Simulation summary

According to r2SCAN, an N dangling bond (backed by three Ga) near the interface of Al₂O₃ on Al₀.₂₅Ga₀.₇₅N(0001) (1.0 Å into the Al0.25Ga0.75N from interface 2, the N face, (000-1), of Al0.25Ga0.75N against Al2O3, total charge +1, reaction: among the atoms of N-H + H on an anion, a step that breaks N-H and O-H and forms N-H and O-H) (remark: one path at one site in one model; not checked against measurements) has an energy of the initial state relative to the neutral dangling bond alone, H2 in the gas and a hole at the valence edge of Al0.25Ga0.75N of -3.36 eV and an energy of the final state relative to the neutral dangling bond alone, H2 in the gas and a hole at the valence edge of Al0.25Ga0.75N of -3.37 eV. According to r2SCAN, a Si dangling bond (backed by three N) near the interface of Si3N4 on the polar faces of Al0.25Ga0.75N (1.0 Å into the amorphous Si3N4 from interface 2, the N face, (000-1), of Al0.25Ga0.75N against Si3N4, total charge +1, reaction: Si-H + H on an anion → bare Si + H2) (remark: one path at one site in one model; not checked against measurements) has an energy of the initial state relative to the neutral dangling bond alone, H2 in the gas and a hole at the valence edge of Al0.25Ga0.75N of -3.92 eV and an energy of the transition state relative to the neutral dangling bond alone, H2 in the gas and a hole at the valence edge of Al0.25Ga0.75N of -2.08 eV.